Computed values

With r2SCAN+U, we obtain for ZnMn3(P2O7)2 (space group P21/c) an elastic constant (C46) of -6.0 GPa.
With DFT (r2SCAN), we obtain for Ba4 O6 Po1 (space group R-3c, #167) a computed least direct gap of 2.41 eV and a computed band gap with spin-orbit coupling of 2.07 eV.
With DFT (r2SCAN), we obtain for Ag3 Sc1 Sn4 Sr2 (space group P-4m2, #115) an electrons per atom (filled shells, Sn 5p) of 3.4 and a band centre from the Fermi level (filled shells, Sn 5p) of -2.09 eV.
With DFT (r2SCAN), we obtain for BaCuSF (space group P4/nmm) an electron effective mass of 0.50 m_e.
Calculations on Au2 Pd1 Sn1 (space group P4/mmm, #123) with DFT (r2SCAN) yield a mean Bader basin volume (Au) of 18.9 Å³, a mean Bader basin volume (Pd) of 16.7 Å³ and a mean Bader basin volume (Sn) of 16.7 Å³.
Calculations on O5 Ra2 Sc2 (space group Pbam, #55) with hybrid DFT (HSE06) yield a computed least direct gap of 4.21 eV, a computed band gap with spin-orbit coupling of 4.00 eV and a computed least direct gap with spin-orbit coupling of 4.20 eV.
With r2SCAN+rVV10, we obtain for PbSnTe2 (space group R-3m) an elastic constant (C11) of 83.4 GPa, an elastic constant (C12) of 18.5 GPa, an elastic constant (C13) of 34.4 GPa, an elastic constant (C33) of 68.4 GPa, an elastic constant (C44) of 47.9 GPa and an elastic constant (C14) of 21.9 GPa.
With hybrid DFT (HSE06), we obtain for MgNiSiO4 olivine a sizes of the largest moments within atomic spheres (Ni) of 1.71 μB.
With r2SCAN+U+rVV10, we obtain for Br8 Co2 Cs1 Pd1 (space group R-3, #148) an other spins edge below the valence band top of 0.41 eV and an other spins edge above the conduction band bottom of 0.25 eV.
With DFT (r2SCAN), we obtain for Bi1 Hf7 (space group I4/mmm, #139) a volume of 22.6 Å³/atom.
With DFT (r2SCAN), we obtain for Cd1 Ge2 O5 (space group P-1, #2) a mean Bader basin volume (Cd) of 14.0 Å³, a mean Bader basin volume (Ge) of 6.8 Å³ and a mean Bader basin volume (O) of 12.5 Å³.
Calculations on Ag2 As1 Cl6 Na1 (space group R3, #146) with r2SCAN+rVV10 yield a mean Bader basin volume (Na) of 9.0 Å³, a mean Bader basin volume (Ag) of 20.8 Å³, a mean Bader basin volume (As) of 14.1 Å³ and a mean Bader basin volume (Cl) of 28.4 Å³.
With DFT (r2SCAN), we obtain for Ag6 La1 Sr2 (space group P6/mmm, #191) an elastic constant (C11) of 88.6 GPa, an elastic constant (C12) of 58.1 GPa, an elastic constant (C13) of 32.4 GPa, an elastic constant (C33) of 47.0 GPa and an elastic constant (C44) of 18.7 GPa.
Calculations on Ga1 Ru2 Y2 (space group Immm, #71) with DFT (r2SCAN) yield a formation energy of -0.50 eV/atom.
With DFT (r2SCAN), we obtain for Ba1 In1 Sn1 Sr1 (space group Amm2, #38) a unscreened plasma energy of free electrons of 1.86 eV, a least unscreened plasma energy over polarisations of 0.60 eV, a lowest plasmon of 10.19 eV, an interband onset of 0.33 eV, a sunlight absorbed by an opaque piece of 57 % and a daylight through a 10 nm film of 29 %.
With DFT (r2SCAN), we obtain for Ga1 Rh1 Ru1 V1 (space group P4mm, #99) a plasma frequency of 3.27 eV, a rms Fermi velocity of 2.99 ×10⁵ m/s, a resistivity times mean free path of 15.9 ×10⁻¹⁶ Ω m², a lowest plasma frequency of 1.82 eV, a highest plasma frequency of 3.79 eV and a resistivity times mean free path along best axis of 11.7 ×10⁻¹⁶ Ω m².